Calculated properties

- Hf6C5O (C2/m, monoclinic), neutral vacancy on the Hf sublattice (site 1 of 2), 36-atom cell, μi = μi(pure element): r²SCAN+SOC (remark: doubtful: it includes the strain energy of another functional's geometry) formation enthalpy 6.54 eV
- Cd2Mg2Se3Te (Cm, monoclinic), neutral vacancy on the Se sublattice (next to 1 Cd and 3 Mg), 32-atom cell, μi = μi(pure element): DFT (LDA) (remark: doubtful: it includes the strain energy of another functional's geometry) formation enthalpy 3.87 eV
- NiPt4V3 (Pmmm, orthorhombic), neutral vacancy on the Pt sublattice (next to 4 Pt and 8 V), 32-atom cell, μi = μi(pure element): DFT-PBEsol formation enthalpy 3.13 eV
- Hf2CSn (R-3m, rhombohedral), neutral vacancy on the Hf sublattice, 28-atom cell, μi = μi(pure element): MS-PBEl (remark: doubtful: it includes the strain energy of another functional's geometry) formation enthalpy 3.21 eV
- MoNbO4 (I-4m2, tetragonal), neutral vacancy on the O sublattice (next to 2 Mo and 1 Nb), 30-atom cell, μi = μi(pure element): DFT-r2SCAN formation enthalpy 5.25 eV
- Ni4PtMo (F-43m, cubic), neutral vacancy on the Ni sublattice, 24-atom cell, μi = μi(pure element): r²SCAN+rVV10 formation enthalpy 0.90 eV
- Al3TiZr2 (P63/mmc, hexagonal), neutral Al-on-Ti antisite defect, 36-atom cell, μi = μi(pure element): BEEF-vdW (remark: doubtful: it includes the strain energy of another functional's geometry) formation enthalpy -0.97 eV
- PdIrMg4Ge2 (P-6m2, hexagonal), neutral vacancy on the Ge sublattice (next to 3 Ir), 32-atom cell, μi = μi(pure element): DFT-HSE06 (remark: doubtful: it includes the strain energy of another functional's geometry) formation enthalpy 2.67 eV
- Ti6CuZn (P4/mmm), neutral Ti vacancy (next to 2 Cu, 8 Ti and 2 Zn), 32-atom cell, from the pure elements: DFT-r2SCAN formation enthalpy 1.81 eV
- MgCdHg6S8 (P-42m), neutral S-on-Hg antisite (site 2 of 3), 32-atom cell, from the pure elements: DFT-r2SCAN formation enthalpy 2.07 eV
- CrTiAs (P-62m, hexagonal), neutral As-on-Ti antisite defect, 27-atom cell, μi = μi(pure element): DFT-PBEsol formation enthalpy 3.17 eV
- Zn7HgSe8 (Pm, monoclinic), neutral vacancy on the Se sublattice (site 5 of 8), 32-atom cell, μi = μi(pure element): DFT-PBEsol formation enthalpy 2.21 eV